r²SCAN+rVV10 gives a bilayer of α-In2Se3-type In2S3 (fourfold side down) in AbBcA CaAbC stacking (stacking listed bottom to top, anions in uppercase) (remark: not checked against measurements; rough, as the gap is nearly or fully closed; a layer's own planes slip at some shifts, so it may keep its form only by symmetry) an energy relative to AbBcA BcCaB stacking of -4.1 meV per unit cell, an electrostatic potential step (vacuum above minus below) of -3174.0 mV and an electron transfer from the lower layer to the upper of -2.46 ×10¹² cm⁻².